We ran r2SCAN on an O vacancy with added H near the interface of amorphous SiO2 on amorphous InGaZnO4 (model 2) (6.6 Å into the amorphous InGaZnO4 from interface 1) (remark: one site in one model; the passivant doesn't stay bonded at the defect; includes a wider rearrangement of the stack; its depth differs with its charge; not checked against measurements) and found that its energy gain on capture of a free H atom (positive if bound), Fermi level at the a-InGaZnO4 conduction band minimum is 4.36 eV.
We ran HISS on oxygen vacancy with incorporated hydrogen near the interface between amorphous Al2O3 and the amorphous InGaZnO4 beneath it (5.1 Å into the a-Al2O3 from interface 1) (remark: one site in one model; not checked against measurements) and found that its binding energy Eb referenced to an isolated H atom, positive for a bound state, with the defect charge unchanged at +1 is 3.97 eV.